Calculated properties

RPBE run on Ag→Al substitution (Ag in place of Al) at the Σ3 (111)[1-10] symmetric tilt GB in CsCl-structure IrAl, one solute per 0.62 nm² of boundary area (remark: not checked against measurements) finished: energy change on moving the solute from a substitutional site in bulk IrAl to the most stable segregation site = -0.51 eV
PBEsol run on Al substituting for Ir at the coincidence interface of IrAl(110) with O-terminated α-quartz SiO2(0001), one antisite atom per 1.27 nm², matched at 10:6 surface cells, rotated by 0°, SiO2 strained by 1.4% and -0.6% (remark: not checked against measurements; an idealized interface, with no sites tried inside the SiO2; the partner has distorted) finished: energy change on moving the solute from a substitutional site in bulk IrAl to the most stable segregation site = -4.90 eV